Simulation summary

With r2SCAN meta-GGA, we obtain for cubic Ga3MoO6 (Ia-3, #206) a calculated band-gap energy of 1.13 eV. Calculations on monoclinic NaCa6Ni3O12 (C2, #5) with r2SCAN+U yield a calculated band-gap energy of 1.00 eV. With HSE06 hybrid DFT, we obtain for tetragonal LiYO2 a calculated band-gap energy of 5.91 eV. Calculations on beta-SrCN2 (R-3m) with HSE06 hybrid DFT yield a calculated band-gap energy of 4.38 eV. With r2SCAN meta-GGA, we obtain for orthorhombic Sr5As2S2 (Cmcm, #63) a calculated band-gap energy of 1.27 eV. With HSEsol, we obtain for monoclinic Cs2LiNbSe4 (C2, #5) a calculated band-gap energy of 2.72 eV. Calculations on orthorhombic Hg2W9O27 (Cmc21, #36) with HSE06 hybrid DFT yield a calculated band-gap energy of 0.90 eV. With HSE06 hybrid DFT, we obtain for triclinic Li5Ca3GeN5 (P1, #1) a calculated band-gap energy of 2.85 eV. With r2SCAN+rVV10, we obtain for Hg2IF (P-421m) a calculated band-gap energy of 2.16 eV. Calculations on orthorhombic BaZn2S3 (Cmc21, #36) with r2SCAN meta-GGA yield a calculated band-gap energy of 2.86 eV. With HSE06 hybrid DFT, we obtain for trigonal ZnMnO2 (P3m1, #156) a calculated band-gap energy of 1.66 eV. Calculations on TaGa2Ge2 (C2) with r2SCAN meta-GGA yield a calculated band-gap energy of 0.00 eV. Calculations on rhombohedral Fe3RhGe4 (R3, #146) with r2SCAN meta-GGA yield a calculated band-gap energy of 0.00 eV. With r2SCAN+U, we obtain for monoclinic NaV(SO4)F2 (P21/c, #14) a calculated band-gap energy of 0.99 eV. With HSE06 hybrid DFT, we obtain for Hf2GeN4 (Pnma) a calculated band-gap energy of 2.97 eV. With HSE06 hybrid DFT, we obtain for orthorhombic Ba2Tc3O8 (Cmmm, #65) a calculated band-gap energy of 2.01 eV. Calculations on monoclinic GaAlTeSe2 (Cc, #9) with rev-vdW-DF2 yield a calculated band-gap energy of 0.79 eV. With HSE06 hybrid DFT, we obtain for ZnBe(SeO4)2 (P-4) a calculated band-gap energy of 5.78 eV. Calculations on cubic Ba2LaPaO6 (Fm-3m, #225) with HSE06 hybrid DFT yield a calculated band-gap energy of 5.02 eV. With HSE06 hybrid DFT, we obtain for tetragonal Fe2SiO4 (I-42d, #122) a calculated band-gap energy of 2.85 eV. With HSE06 hybrid DFT, we obtain for rhombohedral Fe5ZrO8 (R3m, #160) a calculated band-gap energy of 1.83 eV. Calculations on tetragonal Ag5Au3Te4 (I41, #80) with HSE06 hybrid DFT yield a calculated band-gap energy of 0.66 eV. Calculations on AgAu4Zn4Ga (P4/m) with HSE06 hybrid DFT yield a calculated band-gap energy of 0.00 eV. With r2SCAN+rVV10, we obtain for PtWCl6 (P-1) a calculated band-gap energy of 0.44 eV.